DFT results

Ba-Ga compound BaGa [P6_3/mmc, no. 194], (11-20)-oriented surface, 16.8 Å thick layer by r²SCAN -> work function Φ 2.70 eV
Sr2SnO4 (strontium tin oxide) [Cmce, no. 64], (110)-oriented surface, 7.8 Å thick layer by HSE -> average nearest-neighbor distance 2.101 Å, film thickness (nucleus to nucleus) 6.950 Å, shortest interatomic distance 1.940 Å
Nb-Ni compound NbNi3 [R-3m, no. 166], (0001)-oriented surface, 12.8 Å thick layer by GGA-PBEsol -> density of states N(E) averaged over approximately E_F ± 0.2 eV 0.503 states/eV per atom
AgCo4MnTe5Se3 [Cm] by r²SCAN -> crystallographic density D_x 6.968 g cm⁻³, average nearest-neighbor distance 2.470 Å, unit-cell parameter a 13.06 Å, lattice constant b 7.422 Å, cell length c 7.660 Å, lattice angle β of the conventional cell 125.2 deg
NaLa2TlSe2S2 [P2/m, no. 10] by GGA-PBEsol -> hole eff. mass (directional harmonic avg.) 0.327 m₀, shear modulus (VRH average) 21.28 GPa, E_Hill 54.25 GPa, highest Gamma-point phonon wavenumber of the calculated cell 231.4 cm-1, NaLa2TlSe4–NaLa2TlS4 mixing energy (P2/m endmembers as reference) 9.261 meV atom⁻¹, Voigt-Reuss-Hill Poisson ratio ν_VRH 0.275
MoRu3Si2 (molybdenum ruthenium silicide), slab cut parallel to the (110) plane, roughly 8 angstroms thick, using the ordered phase's crystallographic axes, outermost ruthenium atoms replaced by platinum by MS1 -> work function Φ 4.70 eV
Ba2Sr2O3 (barium strontium oxide) [Cmm2, no. 35] by r²SCAN -> crystallographic density D_x 4.058 g cm⁻³, unit-cell parameter a 8.254 Å, lattice constant b 8.408 Å, cell length c 5.872 Å, average distance from Sr to its 3 nearest neighbors 2.438 Å
MgNi2Si2 [I4/mmm], (100) surface, 7.6 Å film by r2SCAN+rVV10 -> density of states N(E) averaged over approximately E_F ± 0.2 eV 0.476 states/eV per atom
LuFe4Ge2 (lutetium iron germanide) [P4_2/mnm, no. 136], (100)-oriented surface, 3.5 Å thick layer by r²SCAN (remark: doubtful: it includes the strain energy of another functional's geometry) -> surface energy σ 1.72 J/m^2
K2H2VOF5 [C2/c, no. 15], neutral O vacancy defect (Va_O), 44-atom simulation cell by r²SCAN -> total spin moment per cell 8 μB, maximum local spin moment 1.622 μB
NbRh [P4/mmm], Bi substituting for Nb, 1 in 16 by r²SCAN -> unit-cell parameter a 2.861 Å, cell length c 3.860 Å, doped-site bond distance d_avg, averaged over the 12 nearest neighbours 2.877 Å, change in average atomic volume 1.062 %
CaZrIr2 [P4/mmm] by PET-OMAD-S (machine-learned potential) -> lowest optical-branch frequency at the BZ center (negative for an imaginary mode) 90.08 cm-1
NbMn4P2 (niobium manganese phosphide) [P4_2/mnm, no. 136], (001)-oriented surface, 3.6 Å thick layer by HISS -> calculated E_g 0.00 eV
In2Sb2Se3Te3 [P1, no. 1], two-dimensional crystal, 1 layer thick by rVV10 -> energy of cleavage 0.45 J/m^2
Ag2AlGaSTe3 [P1, no. 1] by GGA-PBEsol -> V/N 27.3 Å3/atom
Sc4SiS3 [I4/mmm, no. 139], Te-on-S substitution (Te_S) (site 1 of 2), 1 in every 12 substituted by DFT-LDA -> density of states N(E) averaged over approximately E_F ± 0.4 eV 0.395 states/eV per atom